Simulation summary

- (001) Na3Ca2BiO6 surface (No. 70), 10.0 Å thick layer: LAK theoretical E_g 2.2 eV
- HfSn2Se6 (R-3), sheet, 1 layer: HSE06+D3 theoretical E_g 1.2 eV